Calculated properties

Crystal  Space group  System  Method  Remark  Result
amorphous In-Ga-Zn-O (In:Ga:Zn = 4:1:1)  -  O atom (bonded to 1 In and 3 Zn; 2.76 Å from the defect) at an O vacancy (charge 0; the missing O was bonded to 3 In and 2 Zn; nearest metals In at 1.5 Å, In at 2.3 Å, In at 2.4 Å, Zn at 2.4 Å and Zn at 2.5 Å)  DFT (r2SCAN)  such values missed their lab check; a learned potential made the glass  quadrupole coupling C_Q of ¹⁷O 2.50 MHz; field-gradient asymmetry η 0.38
reaction NH* + O* → OH* + N* on Al-terminated D023-ZrAl3(110)  -  -  harmonic transition-state theory on optB88-vdW//rev-vdW-DF2  the same calculation in rev-vdW-DF2 missed its lab check on barriers  log10 of the forward rate constant in s⁻¹ (200 °C, per site at unit coverages) -1.4; log10 of the forward rate constant in s⁻¹ (300 °C, per site at unit coverages) 1.1; log10 of the forward rate constant in s⁻¹ (400 °C, per site at unit coverages) 2.9; log10 of the backward rate constant in s⁻¹ (300 °C, per site at unit coverages) 7.1
oxygen vacancy in amorphous indium–tin–zinc oxide (In:Sn:Zn atomic ratio 1:1:1)  -  site-averaged value  HSE06 (relaxed in HSE06) + transition-state theory with r²SCAN prefactors  a learned potential made the glass; not checked against measurements  log10 of the lowest-barrier hop's rate per second (charge +2, the vacancy moves, at 100 °C) 5.0; log10 of the lowest-barrier hop's rate per second (charge +2, the vacancy moves, at 250 °C) 7.3; log10 of the lowest-barrier hop's rate per second (charge +2, the vacancy moves, at 400 °C) 8.5
SiO2(101) (α-cristobalite, 4.9 single silanols/nm²)  -  band of the Hf-O stretch of O bonded to C and Hf (the lower in wavenumber of 2 such; one mode per cell) at the reacting site after the step O-H* + Hf(OEt)4 → O-Hf(OEt)3* + EtOH, cell area 1.6 nm²  rev-vdW-DF2  the product may have lower forms  mean length of the stretching bonds 1.955 Å
Si(111) surface with each topmost Si atom capped by a single OH  -  etch step (*Si)3Si(OH) + HBr(g) → (*Si)3SiBr + H2O(g) (HBr replacing OH), 1.15 nm² surface cell  transition-state theory on rev-vdW-DF2//r²SCAN+rVV10  r2SCAN+rVV10 missed its lab check on barriers; a higher saddle may lie on the way; the saddle covers only a later part of the step  log10 of the rate constant of crossing the barrier in s⁻¹ (from the adsorbed state, 25 °C) 3.3; log10 of the rate constant of crossing the barrier in s⁻¹ (from the adsorbed state, 250 °C) 7.2; log10 of the rate constant of crossing the barrier in s⁻¹ (from the adsorbed state, 600 °C) 9.3
isolated Bi adatom on clean, distorted cubic TaN(100)  -  -  rev-vdW-DF2  a soft, vacancy-free slab, unlike the real crystal  distance to the nearest Ta atom (at the easiest hop's saddle) 2.99 Å; height above the clean surface's outermost atom (at the easiest hop's saddle) 2.18 Å; Bader charge (at the easiest hop's saddle) -0.31 e; magnitude of its Hirshfeld spin moment (at the easiest hop's saddle) 0.00 μB
atomic Si adsorbed on Ru(0001) precovered with 12.6 Si per nm²  -  1.59 nm² cell  rev-vdW-DF2  this method missed its lab check on clean surfaces; the layer has a lower arrangement that the search missed; the search may have missed a lower arrangement of the layer; the clean surface's cell may differ in width  change in adsorption energy from the clean surface (positive if weaker) 0.42 eV
amorphous In-Ga-Zn-O (In:Ga:Zn = 1:2:1)  -  Zn atom (with a share of the trapped electrons; neighbours O at 1.94, 2.09 and 2.33 Å; nearest metal Ga at 2.49 Å; 1.63 Å from the defect) at an O vacancy (charge 0; the missing O was bonded to 2 Ga and 1 Zn; nearest metals Zn at 1.6 Å, Ga at 1.7 Å, Ga at 2.3 Å, Ga at 2.8 Å and Zn at 3.7 Å)  r²SCAN ΔSCF  not checked against measurements; a learned potential made the glass  core-level Zn 2p binding-energy shift (relative to its element's mean in the defect-free film) -0.12 eV
elementary step SiF4* + * → SiF3* + F* on Ir(100)  -  -  rev-vdW-DF2  not checked against measurements  reaction energy (each species adsorbed separately) 0.15 eV
amorphous In-Ga-Zn-O (In:Ga:Zn = 10:1:1)  -  In atom (bonded to 6 O; to 5 O without the defect; 2.99 Å from the defect) at interstitial H (charge +1; as a hydroxyl; nearest metals Zn at 2.5 Å, In at 2.8 Å, In at 2.9 Å, In at 3.0 Å and In at 3.0 Å)  DFT (r2SCAN)  such values missed their lab check, which had only other elements; a learned potential made the glass; the structure isn't a minimum in HSE06; includes a lasting rearrangement of the glass; the sign means little, as η is near 1  quadrupole coupling C_Q of ¹¹⁵In -203 MHz; field-gradient asymmetry η 0.93
gaseous B(OH2)  -  name: aquaboron  G0W0@ωB97X-D3(BJ)//ωB97X-D3(BJ)  not checked against measurements  binding energy of occupied level 7 (counted from the highest, with levels of like energy grouped) 34.8 eV
bare Cu(111)  -  C atom (bonded to 3 H and O; one of 4 alike) of intact adsorbed Si(OMe)4, coverage 1.14 per nm²  r²SCAN on r²SCAN+rVV10 geometries  the hole is probably overscreened in this small cell  Bader charge of C (with the core hole, counting its charge) -0.62 e; adsorbate's gain of Bader electrons with the core hole (which overstates the charge transfer) 0.40
H elimination from adsorbed HCO to adsorbed CO on Si-terminated ZrSi2(021) (lattice axes c < a < b)  -  -  r²SCAN+rVV10//rev-vdW-DF2  not checked against measurements  reaction energy (each species adsorbed separately) -0.07 eV
gas-phase oxidative addition of HF to RhCl(PF3) to form RhHClF(PF3)  -  -  ωB97M-V//ωB97X-D3(BJ)  this method missed its lab check on transition metals' reaction enthalpies  reaction enthalpy at 298 K -31.6 kJ/mol; Gibbs energy of reaction at 100 °C and 1 bar 21.7 kJ/mol; Gibbs energy of reaction at 200 °C and 1 bar 36.0 kJ/mol; Gibbs energy of reaction at 300 °C and 1 bar 50.2 kJ/mol; Gibbs energy of reaction at 400 °C and 1 bar 64.4 kJ/mol
amorphous InZnO_x (In/Zn = 1/2)  -  Zn atom (bonded to 3 O at 1.85 to 1.91 Å), defect-free quenched configuration #7  r²SCAN with semicore states  such values missed their lab check; a learned potential made the glass  quadrupole coupling C_Q of ⁶⁷Zn 56.6 MHz
SiH2I2 adsorbate on the CoSi(100) slab with mixed Co–Si termination and a pre-existing adlayer of 4.3 PF3 units per nm²  -  surface cell area 1.17 nm²  r²SCAN+rVV10//rev-vdW-DF2  the same calculation in rev-vdW-DF2 missed its lab check on clean surfaces; the slab's lower magnetic state isn't used  adsorption energy (negative if bound) -1.05 eV
gas-phase abstraction Pt(CH3)3Cp + NH2 → Pt(CH2)(CH3)2Cp + NH3  -  -  transition-state theory with Eckart tunneling on ωB97M-V//ωB97X-D3(BJ)  not checked against measurements  log10 of the rate constant in cm³ molecule⁻¹ s⁻¹ (100 °C, high-pressure limit) -16.4; log10 of the rate constant in cm³ molecule⁻¹ s⁻¹ (200 °C, high-pressure limit) -15.9; log10 of the rate constant in cm³ molecule⁻¹ s⁻¹ (300 °C, high-pressure limit) -15.5; log10 of the rate constant in cm³ molecule⁻¹ s⁻¹ (400 °C, high-pressure limit) -15.1
monoclinic ZrO2  P21/c  Nb on Zr's site next to Y on Zr's site, charge +1, spin 1/2, about C1 symmetry, nucleus: Zr with 7 O at 2.07 to 2.19 Å, 2.19 Å from the atom with the most spin  DD-PBE0 on HSE06 geometries  the isotropic part lacks core polarization  axial ⁹¹Zr hyperfine coupling b (A∥ = a + 2b) 0.52 MHz
a shorted capacitor of wurtzite AlN (0001) between W(110) electrodes  -  8 cation planes thick, bcc W strained to fit the film, abrupt single-domain model, polarized from bottom to top, with one N vacancy in the layer of cation plane 6 from the bottom, one per 42 Å², neutral cell  PBEsol on r²SCAN+rVV10 geometries  not checked against measurements  vacancy formation energy (relative to N2 at 0 K, uncorrected) 5.10 eV
a-Si2N2O (1.7 NH2 nm⁻², 3.4 OH nm⁻², 3.4 NH nm⁻²)  -  etch step (*NH)(*O)SiF2 + HF(g) + H2O(g) → (*NH)SiF3 + *OH + H2O(g) (HF breaking the Si-O back bond, with H2O as the proton's relay; once the site has reacted with 1 HF), at the Si initially bonded to F at 1.58 and 1.60 Å, O at 1.62 Å and N at 1.68 Å, breaking its 1.62 Å bond, 1.18 nm² cell  rev-vdW-DF2//r²SCAN+rVV10  not checked against measurements; a better way to the gas may need less; its edge-sharing tetrahedra may be unusually reactive; one patch of a glass that a learned potential made; one site of one small amorphous model; the surface is metastable, as it has a lower form  desorption energy of the gaseous product 0.46 eV
polar orthorhombic (Pca21) HfO2 with Be on 3.12% of the cation sites and compensating vacancies on 1.56% of the O sites  -  clamped to the polar phase's (111) plane at 0% biaxial strain, in its own lowest orientation, one quasi-random Hf31BeO63 cell  r²SCAN+rVV10  -  mean Bader charge of Be 1.76 e; mean Bader charge of Hf 2.73 e; mean Bader charge of O -1.37 e
B diffusion along the coincidence interface of Mo(110) with Si-terminated 3C-SiC(111)  -  matched at 6:5 surface cells, rotated by 19.5°, SiC strained by 2.3% and 0.2%  DFT (r2SCAN)  this method missed its lab check; an idealized interface  energy of the substitutional B above the most stable state of B there 0.69 eV
Mg+W co-substituted rocksalt GaN (cation-site fractions: 25% Mg, 8.33% W)  -  zero pressure, one Ga32Mg12W4N48 SQS  DFT (LDA)  the same calculation in r2SCAN+rVV10 missed its lab check  energy relative to the wurtzite phase 359.8 meV per formula unit
the gas-phase protolysis Sn(CH3)3F + HF → Sn(CH3)2F2 + CH4  -  -  PBE0-D3(BJ)//ωB97X-D3(BJ)  the same calculation in ωB97M-V missed its lab check on activation energies  activation enthalpy at 298 K (from separated reactants, singlet path) 63.5 kJ/mol
the aqueous oxidation of the Ge-Ge bond of Ge(OGeH3)3-GeH3 (a cluster model of germanium under its native oxide) by H2O2  -  3 further explicit waters, etchant at 1 mol/L, multistep oxidation  ωB97M-V/SMD//B3LYP-D4  this method missed its lab check; in ωB97M-V/SMD it lies below a neighboring minimum, so is no barrier from that side  Gibbs energy of the first transition state relative to the separated reactants (Ge-O forms and 2 H transfers, 25 °C) 81.5 kJ/mol
near-interface Ga vacancy, Si3N4 on the polar faces of Al0.25Ga0.75N  -  depth 3.2 Å into Al0.25Ga0.75N from interface 1 (metal-face Al0.25Ga0.75N(0001)/Si3N4 interface), bonded to 4 N  hybrid DFT (HSE06)  one site in one model; this method missed its lab check  effective correlation energy U (charge -1) 0.31 eV; effective correlation energy U (charge -2) 0.46 eV
a Si dangling bond (backed by three C) near the interface of SiO2 on 4H-SiC(1-100)  -  0.2 Å into the 4H-SiC from interface 1, total charge 0, reaction: Si• + H2O → Si-OH + H  r²SCAN + transition-state theory with a kT/h prefactor  one path at one site in one model; the products have a lower arrangement; not checked against measurements  log10 of the zero-point-corrected reverse rate per second (at 125 °C) 5.1; log10 of the zero-point-corrected reverse rate per second (at 400 °C) 8.5
aqueous [TiO(C6H5O3)(OH)3]²⁻  -  distorted octahedral, singlet, ligand bound by 1 carbonyl O and 1 phenolic O; ligand, in any protonation state: maltolate  ωB97M-V/SMD//B3LYP-D4 with no outer waters  -  HOMO energy -7.863 eV; LUMO energy (may be a diffuse state) 0.869 eV; continuum solvation energy -950.7 kJ/mol; dipole moment (about the center of mass) 26.56 D
interstitial O near the interface of amorphous ZrO2 on amorphous Al2O3  -  5.3 Å into the amorphous ZrO2 from interface 1, bonded to 3 Zr at charge +2, bonded to 3 Zr at charge -2  DFT (r2SCAN)  one site in one model; one charge is only metastable; the glass itself may hold the carrier; its depth differs with its charge; the same calculation in HSE06 missed its lab check  transition level above valence band of amorphous ZrO2 (+1/0) -0.14 eV
reaction MoBr2* + H* → MoBr* + HBr* on Mo/Si-terminated tetragonal MoSi2(110)  -  -  r²SCAN+rVV10//rev-vdW-DF2  the same calculation in rev-vdW-DF2 missed its lab check; no saddle, and the path may rise further  energy of the proposed path's top above the separately adsorbed reactants 2.05 eV
dissociation of adsorbed AlI3 into adsorbed AlI2 and I on PF3-precovered Al/Ir-terminated IrAl(110) (2.9 PF3/nm²)  -  surface cell area 1.02 nm²  harmonic transition-state theory on rev-vdW-DF2  this method missed its lab check on clean surfaces' barriers; an adsorbed state may be short-lived; the saddle has no imaginary mode on a rigid slab; the layer rearranges into a higher form than its reference, and a lower one may exist; may be too fast, as any rise to the separated fragments isn't counted  log10 of the forward rate constant in s⁻¹ (200 °C) 11.9; log10 of the forward rate constant in s⁻¹ (300 °C) 12.0; log10 of the forward rate constant in s⁻¹ (400 °C) 12.1
Al(dmap)I2 adsorbed on Al-terminated Ni2Al3(10-11)  -  dmap: 1-dimethylamino-2-propoxide  rev-vdW-DF2  some starts fell apart, so it may be short-lived  zero-point energy change on adsorption -0.01 eV; net Bader charge on the adsorbate -1.26 e; work function change on adsorption (one adsorbate per 1.93 nm²) -0.73 eV; highest harmonic wavenumber of the adsorbate 3075 cm-1